Computed values

Compound & Symmetry & System & Theory & Remark & Result \\
\hline
As$_{5}$B$_{2}$Ga$_{2}$In & #160 & boron-site aluminum (Al$_{\mathrm{B}}$) (site 2 of 2), sublattice concentration 1/8 & optB86b-vdW & doubtful: it includes the strain energy of another functional's geometry & ΔE$_{sub}$ -1.97 eV \\
Cr$_{4}$GaS$_{8}$Zn & #119 & neutral antisite zinc on the sulfur sublattice (Zn$_{\mathrm{S}}$) (next to 3 Cr and 1 Zn), 28 atoms/cell & r2SCAN & - & DOS within ~0.4 eV of E$_{F}$ 0.248 states/eV per atom; spin polarisation near the Fermi level 36.07 %; total spin moment m$_{s}$ of the cell 26.53 Bohr magnetons; highest spin magnetic moment among all atomic sites 3.313 Bohr magnetons \\